Simulation summary

low-density amorphous structure of InGaZnO4 at 5.53 grams per cubic centimetre, H atom (of a hydroxyl; nearest O at 1.021 and 1.56 Å; its O has Ga at 1.90 Å (which has 4 O), Ga at 1.97 Å (6 O)) at interstitial H (charge -1; as a hydroxyl; nearest metals Ga at 2.4 Å, Ga at 2.5 Å, Zn at 2.5 Å, Zn at 2.7 Å and In at 2.9 Å); HSE06 on r2SCAN geometries (remark: such values missed their lab check, which had only other elements; a learned potential made the glass; metals trap two of the electrons, and in HSE06 such forms are almost never as stable as charge +1; includes a lasting rearrangement of the glass); ²H quadrupole coupling constant C_Q: 0.148 MHz; asymmetry parameter η of the electric field gradient tensor: 0.18